DFT results

aqueous cleavage of the B-O bond of [B(OH)3-OSiH3]⁻ (a cluster model of borosilicate glass) by F⁻, with 3 extra water molecules treated explicitly, 1 mol L⁻¹ etchant, via a dissociative pathway by ωB97M-V/C-PCM//B3LYP-D4 (remark: this method missed its lab check; the change with temperature is unreliable; continuum solvation is poor at so high a charge) -> per-bond log10 TST rate (rate in s⁻¹) for 1 M etchant at T = 80 °C 3.0
Si–Sn bond cleavage in SiH2(OH)-SnH3 (a cluster model of SiGeSn) by HF in aqueous solution, 1 M etchant, 3 more waters treated explicitly, associative channel by LC-ωPBE-D3(BJ)/SMD//B3LYP-D4 (remark: this method missed its lab check; the change with temperature is unreliable) -> per-bond log10 TST rate (rate in s⁻¹) for 1 M etchant at T = 80 °C 2.9
aqueous cleavage of the Si-Si bond of SiH2-SiH2 in the ring SiH2(SiH2)3 (a cluster model of amorphous silicon) by water, direct mechanism in pure water, no adduct, 3 extra explicit H2O by PBE0-D3(BJ)/SMD//B3LYP-D4 (remark: this method missed its lab check; the change with temperature is unreliable) -> log₁₀(k_TST/s⁻¹) per bond (pure H₂O, 80 °C) -2.2, log₁₀(k_TST/s⁻¹) per bond (pure H₂O, 160 °C) -0.7
hydrolytic cleavage of the silicon–oxygen bond of the low-k organosilicate model compound Si(CH3)2F-OSiH3 by H3O⁺ in aqueous acid, 1 M etchant, 3 more waters treated explicitly, associative channel by r²SCAN-D4/SMD//B3LYP-D4 (remark: this method missed its lab check; the change with temperature is unreliable; probably too high, as the hydronium must stay beside the bond) -> per-bond log10 TST rate (rate in s⁻¹) for 1 M etchant at T = 80 °C -2.8, per-bond log10 TST rate (rate in s⁻¹) for 1 M etchant at T = 160 °C -1.7
the aqueous cleavage of the Si-O bond of SiF3-OB(OH)2 (a cluster model of borosilicate glass) by acid hydrolysis with H3O⁺, 3 further explicit waters, etchant at 1 mol/L, associative path by LC-ωPBE-D3(BJ)/SMD//B3LYP-D4 (remark: this method missed its lab check; the change with temperature is unreliable; a lower path may exist; probably too high, as the hydronium must stay beside the bond) -> per-bond log10 TST rate (rate in s⁻¹) for 1 M etchant at T = 80 °C 1.1, per-bond log10 TST rate (rate in s⁻¹) for 1 M etchant at T = 160 °C 1.4
cleavage of the Ge–O bond in GeH3-OH by aqueous HF2⁻, 1 M etchant, 3 more waters treated explicitly, associative channel by r²SCAN-D4/SMD//B3LYP-D4 (remark: this method missed its lab check; the change with temperature is unreliable; rough, as its top isn't a saddle) -> per-bond log10 TST rate (rate in s⁻¹) for 1 M etchant at T = 80 °C 3.5
Ta-O hydrolysis step in acidic wet etching of Ta2O5 (modeled by the TaO(OH)2-OTaO(OH)2 cluster) with aqueous H3O⁺, reactants plus 4 explicit H2O, etchant conc. 1 M, hydrolysis route by r²SCAN-D4/SMD//B3LYP-D4 (remark: this method missed its lab check; the change with temperature is unreliable; the metal has fewer neighbors than in many solids, so may react far more easily than its film; the metal may hold too few waters; ωB97M-V's barriers on metals are below measured ones; forms with a further bridge, which can be much lower, were left out) -> per-bond log10 TST rate (rate in s⁻¹) for 1 M etchant at T = 80 °C 3.2, per-bond log10 TST rate (rate in s⁻¹) for 1 M etchant at T = 160 °C 5.0
aqueous oxidation of the Si-Si bond of SiH3-SiH3 (a cluster model of silicon) by H2SO5, 3 extra waters included explicitly, relative to the preassociated etchant at 1 M, single-step oxidation path by LC-ωPBE-D3(BJ)/SMD//B3LYP-D4 (remark: this method missed its lab check; the change with temperature is unreliable) -> per-bond log10 TST rate (rate in s⁻¹) for 1 M preassociated etchant at T = 80 °C -11.1, per-bond log10 TST rate (rate in s⁻¹) for 1 M preassociated etchant at T = 130 °C -9.1
the aqueous cleavage of the Ga-P bond of Ga(OH)2(H2O)-PH2 (a cluster model of GaP) by OH⁻, 2 further explicit waters, etchant at 1 mol/L, hydrolysis by PBE0-D3(BJ)/SMD//B3LYP-D4 (remark: this method missed its lab check; the change with temperature is unreliable; the metal has fewer neighbors than in many solids, so may react far more easily than its film; the metal may hold too few waters; ωB97M-V's barriers on metals are below measured ones) -> per-bond log10 TST rate (rate in s⁻¹) for 1 M etchant at T = 80 °C -1.4
aqueous cleavage of the Si-N bond of Si(SiH3)(NH2)2-NHSiH3 (a cluster model of silicon-rich nitride) by HF with H3O⁺, 1 M pre-complexed etchant, +3 explicit H2O, associative route by PBE0-D3(BJ)/SMD//B3LYP-D4 (remark: this method missed its lab check; the change with temperature is unreliable; probably overstates the barrier, as another protonated group would leave first; ωB97M-V's Si-N barriers are far below those from measured etch rates) -> per-bond log10 TST rate (rate in s⁻¹) for 1 M preassociated etchant at T = 80 °C 7.7
aqueous cleavage of the In-O bond of In(OH)2(H2O)-OSn(OH)3 (a cluster model of an oxide of In, Ga, Zn or Sn, such as IGZO or ITO) by HF with H3O⁺, route starting with metal binding of the new group, in 1 M pre-associated etchant with 3 extra explicit solvent waters by PBE0-D3(BJ)/SMD//B3LYP-D4 (remark: this method missed its lab check; the change with temperature is unreliable; the metal has fewer neighbors than in many solids, so may react far more easily than its film; the metal may hold too few waters; ωB97M-V's barriers on metals are below measured ones; forms with a further bridge, which can be much lower, were left out) -> per-bond log10 TST rate (rate in s⁻¹) for 1 M preassociated etchant at T = 80 °C 5.9
aqueous oxidation of the Si-Si bond of SiF-Si under the dimer of a nine-atom cage cut from Si(100) and capped with H (a cluster model of silicon) by H2O2, with 3 extra water molecules treated explicitly, 1 mol L⁻¹ etchant, oxidation via a multistep mechanism by ωB97M-V/C-PCM//B3LYP-D4 (remark: this method missed its lab check; the change with temperature is unreliable) -> per-bond log10 TST rate (rate in s⁻¹) for 1 M etchant at T = 80 °C -3.2
HF-facilitated splitting of the Si–N linkage of SiF3-N(SiH3)2 (a molecular model of silicon nitride) by water in aqueous media, 1 M etchant, 3 more waters treated explicitly, associative channel by ωB97M-V/C-PCM//B3LYP-D4 (remark: this method missed its lab check; the change with temperature is unreliable; a structure keeps a stray imaginary mode; ωB97M-V's Si-N barriers are far below those from measured etch rates) -> per-bond log10 TST rate (rate in s⁻¹) for 1 M etchant at T = 80 °C 2.4
oxidation of the Si-Si bond in the silicon cluster model SiH(SiH3)2-SiH3 by H2O2 in aqueous solution, with 3 extra water molecules treated explicitly, 1 mol L⁻¹ etchant, oxidation via a multistep mechanism by LC-ωPBE-D3(BJ)/SMD//B3LYP-D4 (remark: this method missed its lab check; the change with temperature is unreliable) -> per-bond log10 TST rate (rate in s⁻¹) for 1 M etchant at T = 80 °C -11.3
SiH2(OSiH3)–OSiH3 + F⁻ reaction in water (Si–O cleavage, cluster model of HSQ), 1 M etchant, 3 more waters treated explicitly, associative channel by PBE0-D3(BJ)/SMD//B3LYP-D4 (remark: this method missed its lab check; the change with temperature is unreliable; rough, as its top isn't a saddle) -> per-bond log10 TST rate (rate in s⁻¹) for 1 M etchant at T = 80 °C -6.7
GeH2(GeH3)-GeH3/H2O etch reaction (germanium cluster model, Ge-Ge bond breaking, HF-assisted, aqueous), with 3 extra water molecules treated explicitly, 1 mol L⁻¹ etchant, direct pathway involving no adduct by r²SCAN-D4/SMD//B3LYP-D4 (remark: this method missed its lab check; the change with temperature is unreliable; ωB97M-V's barriers for Ge and SiGe are far above those from measured etch rates) -> per-bond log10 TST rate (rate in s⁻¹) for 1 M etchant at T = 80 °C -12.9
the aqueous cleavage of the Si-C bond of Si(OH)3-CH2SiH3 (a cluster model of SiC or SiCO) by F⁻, 2 further explicit waters, etchant at 1 mol/L, associative path by LC-ωPBE-D3(BJ)/SMD//B3LYP-D4 (remark: this method missed its lab check; the change with temperature is unreliable) -> per-bond log10 TST rate (rate in s⁻¹) for 1 M etchant at T = 80 °C -8.7
the aqueous oxidation of the Ge-Si bond of Ge(SiH3)(OH)2-SiH3 (a cluster model of SiGe) by peracetic acid, 3 further explicit waters, etchant at 1 mol/L, multistep oxidation by LC-ωPBE-D3(BJ)/SMD//B3LYP-D4 (remark: this method missed its lab check; the change with temperature is unreliable; ωB97M-V's barriers for Ge and SiGe are far above those from measured etch rates) -> per-bond log10 TST rate (rate in s⁻¹) for 1 M etchant at T = 80 °C -1.8
H3O⁺-assisted cleavage of the Si–N bond of Si(OH)3-N(SiH3)2 (a Si3N4 model cluster) by HF in water, 1 M pre-complexed etchant, +3 explicit H2O, associative route by DLPNO-CCSD(T)/CBS//B3LYP-D4 plus ωB97M-V/SMD solvation (remark: this method missed its lab check; the change with temperature is unreliable; ωB97M-V's Si-N barriers are far below those from measured etch rates) -> per-bond log10 TST rate (rate in s⁻¹) for 1 M preassociated etchant at T = 80 °C 2.5
aqueous cleavage of the In-O bond of [In(OH)3-OSi(OH)3]⁻ (a cluster model of a silicate of In) by F⁻, 1 M etchant, 3 more waters treated explicitly, bond from the metal to the incoming group forms first by PBE0-D3(BJ)/SMD//B3LYP-D4 (remark: this method missed its lab check; the change with temperature is unreliable; continuum solvation is poor at so high a charge; the metal has fewer neighbors than in many solids, so may react far more easily than its film; the metal may hold too few waters; ωB97M-V's barriers on metals are below measured ones; forms with a further bridge, which can be much lower, were left out) -> per-bond log10 TST rate (rate in s⁻¹) for 1 M etchant at T = 80 °C 4.6
neutral Zr–O bond hydrolysis in Zr(OH)2F–OZr(OH)3 (ZrO2 cluster model) in water, 3 extra explicit H2O, pure water, hydrolysis reaction by PBE0-D3(BJ)/SMD//B3LYP-D4 (remark: this method missed its lab check; the change with temperature is unreliable; the metal has fewer neighbors than in many solids, so may react far more easily than its film; the metal may hold too few waters; ωB97M-V's barriers on metals are below measured ones; forms with a further bridge, which can be much lower, were left out) -> log₁₀(k_TST/s⁻¹) per bond (pure H₂O, 80 °C) 5.9, log₁₀(k_TST/s⁻¹) per bond (pure H₂O, 160 °C) 7.0
the aqueous cleavage of the Si-N bond of Si(OH)3-NH2 (a cluster model of silicon nitride) by water (helped by NH3), 3 further explicit waters, etchant at 1 mol/L, associative path by DLPNO-CCSD(T)/CBS//B3LYP-D4 plus ωB97M-V/SMD solvation (remark: this method missed its lab check; the change with temperature is unreliable; ωB97M-V's Si-N barriers are far below those from measured etch rates) -> per-bond log10 TST rate (rate in s⁻¹) for 1 M etchant at T = 80 °C 4.0
reaction of Si(NH2)3–NHCH3 (model compound for SiCN) with HF and the H3O⁺ ion that cleaves the Si–N linkage in water, 1 M pre-complexed etchant, +3 explicit H2O, associative route by r²SCAN-D4/SMD//B3LYP-D4 (remark: this method missed its lab check; the change with temperature is unreliable; probably overstates the barrier, as another protonated group would leave first; ωB97M-V's Si-N barriers are far below those from measured etch rates) -> per-bond log10 TST rate (rate in s⁻¹) for 1 M preassociated etchant at T = 80 °C 6.5
the aqueous cleavage of the Ga-O bond of Ga(OH)2(H2O)-OSi(OH)3 (a cluster model of a silicate of Ga) by OH⁻, 3 further explicit waters, etchant at 1 mol/L, hydrolysis by ωB97M-V/C-PCM//B3LYP-D4 (remark: this method missed its lab check; the change with temperature is unreliable; the metal has fewer neighbors than in many solids, so may react far more easily than its film; the metal may hold too few waters; ωB97M-V's barriers on metals are below measured ones; forms with a further bridge, which can be much lower, were left out) -> per-bond log10 TST rate (rate in s⁻¹) for 1 M etchant at T = 80 °C 3.3
aqueous Ga-P scission with HF2⁻ as the etching species (Ga(OH)2(H2O)-PH2 cluster for GaP), 1 M etchant, 3 more waters treated explicitly, bond from the metal to the incoming group forms first by LC-ωPBE-D3(BJ)/SMD//B3LYP-D4 (remark: this method missed its lab check; the change with temperature is unreliable; the metal has fewer neighbors than in many solids, so may react far more easily than its film; the metal may hold too few waters; ωB97M-V's barriers on metals are below measured ones) -> per-bond log10 TST rate (rate in s⁻¹) for 1 M etchant at T = 80 °C 3.8
H3PO4-induced Si–C bond scission in Si(OSiH3)3–CH3 (low-k OSG cluster model) in water, with 3 extra water molecules treated explicitly, 1 mol L⁻¹ etchant, direct pathway involving no adduct by LC-ωPBE-D3(BJ)/SMD//B3LYP-D4 (remark: this method missed its lab check; the change with temperature is unreliable) -> per-bond log10 TST rate (rate in s⁻¹) for 1 M etchant at T = 80 °C -17.0, per-bond log10 TST rate (rate in s⁻¹) for 1 M etchant at T = 160 °C -13.6
aqueous cleavage of the Si-H bond of SiH(SiH3)2-H (a cluster model of silicon) by HF2⁻ with NH4⁺, 1 M pre-complexed etchant, +3 explicit H2O, associative route by PBE0-D3(BJ)/SMD//B3LYP-D4 (remark: this method missed its lab check; the change with temperature is unreliable) -> per-bond log10 TST rate (rate in s⁻¹) for 1 M preassociated etchant at T = 80 °C -0.8
reaction of the SiO2 model cluster Si(OSiH3)3-OH with HF2⁻ and NH4⁺ in water that breaks the Si–O bond, 1 M pre-complexed etchant, +3 explicit H2O, associative route by r²SCAN-D4/SMD//B3LYP-D4 (remark: this method missed its lab check; the change with temperature is unreliable) -> per-bond log10 TST rate (rate in s⁻¹) for 1 M preassociated etchant at T = 80 °C 4.1
Si–O bond cleavage in SiF3-OSi(OSiH3)3 (a cluster model of SiO2) by HF in aqueous solution, 1 M etchant, 3 more waters treated explicitly, associative channel by ωB97M-V/C-PCM//B3LYP-D4 (remark: this method missed its lab check; the change with temperature is unreliable) -> per-bond log10 TST rate (rate in s⁻¹) for 1 M etchant at T = 80 °C 5.4
attack by HF(aq) on the SiON model cluster Si(NHSiH3)(OSiH3)(OH)-OSiH3 with rupture of the Si–O bond, 1 M etchant, 3 more waters treated explicitly, associative channel by LC-ωPBE-D3(BJ)/SMD//B3LYP-D4 (remark: this method missed its lab check; the change with temperature is unreliable) -> per-bond log10 TST rate (rate in s⁻¹) for 1 M etchant at T = 80 °C 2.8
aqueous cleavage of the Si-O bond of Si(OSiH3)2(CH3)-OSiH3 (a cluster model of a low-k organosilicate) by HO2⁻ (keeping its O-O bond), 1 M etchant, 3 more waters treated explicitly, associative channel by r²SCAN-D4/SMD//B3LYP-D4 (remark: this method missed its lab check; the change with temperature is unreliable) -> per-bond log10 TST rate (rate in s⁻¹) for 1 M etchant at T = 80 °C 3.2
aqueous-phase rupture of the Si–O linkage by the HF/H3O⁺ pair in hafnium silicate modeled as the cluster Si(OH)3-OHf(OH)3, 1 M pre-complexed etchant, +3 explicit H2O, associative route by PBE0-D3(BJ)/SMD//B3LYP-D4 (remark: this method missed its lab check; the change with temperature is unreliable; the metal has fewer neighbors than in many solids, so may react far more easily than its film; the metal may hold too few waters; forms with a further bridge, which can be much lower, were left out) -> per-bond log10 TST rate (rate in s⁻¹) for 1 M preassociated etchant at T = 80 °C 3.5